{"formula": "ordered Ge0.25Si0.75", "sg": "P-4m2, #115", "case": "Sr on the Ge site, an ordered alloy", "xc": "HSE06", "remark": "this method missed its lab check", "(+/0) level relative to the valence band maximum [eV]": 0.23, "(+/0) level's depth below the conduction band minimum [eV]": 0.69, "(0/-) level relative to the valence band maximum [eV]": 0.50, "(0/-) level's depth below the conduction band minimum [eV]": 0.42}
{"formula": "Se-substitutional Al in freestanding ML 2H-WSe2", "xc": "dielectric-dependent range-separated hybrid r2SCAN", "remark": "such values missed their lab check", "(+/0) level relative to the valence band maximum [eV]": 0.22, "(+/0) level's depth below the conduction band minimum [eV]": 2.35, "charge-state transition energy E(+1/0) on the absolute vacuum scale [eV]": -5.54, "(0/-) level relative to the valence band maximum [eV]": 1.43, "(0/-) level's depth below the conduction band minimum [eV]": 1.15, "charge-state transition energy E(0/-1) on the absolute vacuum scale [eV]": -4.34}
{"formula": "ordered PbZr0.5Ti0.5O3", "sg": "R3m, #160", "case": "Mo on the Zr site", "xc": "HSE06", "remark": "less sure for a partly filled d or f shell; a charge may not be stable; the host's gap is unsure", "(+/0) level relative to the valence band maximum [eV]": 2.53, "(+/0) level's depth below the conduction band minimum [eV]": 1.39, "(0/-) level relative to the valence band maximum [eV]": 2.58, "(0/-) level's depth below the conduction band minimum [eV]": 1.35}
{"formula": "beta-silicon nitride", "case": "interstitial Ir, net spin 1 μB at charge -2 and 0 μB at charge -3, in a metastable form at charge -3", "xc": "HISS", "remark": "one charge is never the lowest (negative U); this method missed its lab check", "(2-/3-) level relative to the valence band maximum [eV]": 5.13, "(2-/3-) level's depth below the conduction band minimum [eV]": 1.49}
{"formula": "an extra Ca atom in hydrogenated amorphous silicon carbonitride (SiCN:H) with 39% H", "case": "mean over cells' lowest sites", "xc": "r2SCAN", "remark": "not checked against measurements; the glass is a bond-switching model", "(2+/0) level relative to the valence band maximum [eV]": 1.55}
{"formula": "HfO2 (hafnium oxide)", "sg": "Pca21, #29", "case": "interstitial Cr", "xc": "r2SCAN with HSE06 band edges", "remark": "a lower state may be missing; less sure for a partly filled d or f shell; an unsure finite-size correction; the carriers may be the host's own; a charge may not be stable; the host's gap may be too narrow", "(5+/4+) level relative to the valence band maximum [eV]": 0.48, "(5+/4+) level's depth below the conduction band minimum [eV]": 5.60}
{"formula": "B1 magnesium oxide", "case": "S on the O site, in its lowest form at each charge", "xc": "HSE06", "remark": "not checked against measurements", "(+/0) level relative to the valence band maximum [eV]": 0.61, "pressure coefficient of the (+1/0) charge transition level with respect to the valence band edge [meV/GPa]": 4, "pressure dependence of the (+1/0) level depth below E_C, d(E_C − E_T)/dP [meV/GPa]": 60}
{"formula": "ordered In0.75Al0.25As", "sg": "P-43m, #215", "case": "Mo on the In site, an ordered alloy", "xc": "DD-RSH-CAM", "remark": "spin-orbit coupling matters here, and is left out; less sure for a partly filled d or f shell", "(+/0) level relative to the valence band maximum [eV]": 0.80, "(+/0) level's depth below the conduction band minimum [eV]": 0.35}
{"formula": "a vacancy of S beside a vacancy of S in free-standing monolayer PdS2 (pentagonal)", "xc": "HSE06", "remark": "such values missed their lab check", "(+/0) level relative to the valence band maximum [eV]": 0.35, "(+/0) level's depth below the conduction band minimum [eV]": 1.83, "charge-state transition energy E(+1/0) on the absolute vacuum scale [eV]": -5.85, "(0/-) level relative to the valence band maximum [eV]": 1.77, "(0/-) level's depth below the conduction band minimum [eV]": 0.42, "charge-state transition energy E(0/-1) on the absolute vacuum scale [eV]": -4.43}
{"formula": "Mo-substitutional Mg in freestanding ML 2H-MoTe2", "xc": "r2SCAN+rVV10 with spin–orbit coupling", "remark": "its spin or shape changed in this method; such values missed their lab check", "(+/0) level relative to the valence band maximum [eV]": -0.23, "(+/0) level's depth below the conduction band minimum [eV]": 1.27, "charge-state transition energy E(+1/0) on the absolute vacuum scale [eV]": -5.17}
{"formula": "interstitial O in amorphous In-Ga-Zn oxide (In:Ga:Zn = 4:2:3)", "case": "at a site where it rests at charge 0 as a peroxide ion, with O bonded to Ga at 1.96 Å, In at 2.19 Å, and O bonded to In at 2.09 Å, Zn at 2.19 Å, In at 2.64 Å", "xc": "HSE06", "remark": "a learned potential made the glass; not checked against measurements, and a related check on crystals missed; one site in one model; includes a lasting rearrangement of the glass", "(0/2-) level relative to the valence band maximum [eV]": 1.33}
{"formula": "cubic yttrium oxide", "sg": "Ia-3, #206", "case": "Cl on the O site, in its lowest form at each charge", "xc": "HSE06", "remark": "not checked against measurements", "(0/-) level relative to the valence band maximum [eV]": 5.18, "pressure coefficient of the (0/-1) charge transition level with respect to the valence band edge [meV/GPa]": 18, "pressure dependence of the (0/-1) level depth below E_C, d(E_C − E_T)/dP [meV/GPa]": 11}